Simulation summary

- (100)-oriented TaMnPt₂ surface (I4/mmm, tetragonal), d_slab = 5.8 Å: HSE03 (remark: doubtful: it includes the strain energy of another functional's geometry) γ_surf 2.11 J m⁻²
- BaVS3 (Cmc21), (110) surface, 23.0 Å film: AM05 (remark: doubtful: it includes the strain energy of another functional's geometry) γ_surf 0.32 J m⁻²
- Ti5MnRh4 (P4/mmm), (101) surface, 11.6 Å film: MACE-MPA-0 (machine-learned potential) γ_surf 2.34 J m⁻²
- (010)-oriented TiAg₂Cu₃Al₄ surface (Cm, monoclinic), d_slab = 6.2 Å: HSE06 (remark: doubtful: it includes the strain energy of another functional's geometry) γ_surf 1.08 J m⁻²
- (001)-oriented KGaH₂ surface (Cmcm, orthorhombic), d_slab = 18.0 Å: r2SCAN-L (remark: doubtful: it includes the strain energy of another functional's geometry) γ_surf 0.62 J m⁻²
- (010)-oriented Zr₄TiZn surface (Cmmm, orthorhombic), d_slab = 12.9 Å: MACE-MPA-0 (machine-learned potential) γ_surf 1.59 J m⁻²
- In3SbTe2 (P-3m1), (10-10) surface, 11.2 Å film: r2SCAN γ_surf 0.42 J m⁻²
- (110)-oriented MgY₂Se₃ surface (I4/mmm, tetragonal), d_slab = 11.2 Å: PBEsol γ_surf 0.56 J m⁻²
- (001)-oriented Ba₂PN₃ surface (P1̄, triclinic), d_slab = 18.8 Å: r2SCAN+D3(BJ)-ATM+SOC (remark: doubtful: it includes the strain energy of another functional's geometry) γ_surf 0.99 J m⁻²
- (010)-oriented La₆Co₂N surface (C2/m, monoclinic), d_slab = 3.8 Å: r2SCAN (remark: doubtful: it includes the strain energy of another functional's geometry) γ_surf 0.75 J m⁻²
- (001)-oriented Ti₂MoGe₆ surface (C222, orthorhombic), d_slab = 13.4 Å: LDA γ_surf 1.86 J m⁻²
- (110)-oriented La₄YAu₅ surface (P4/mmm, tetragonal), d_slab = 7.8 Å: PET-OMAD-S (machine-learned potential) γ_surf 0.74 J m⁻²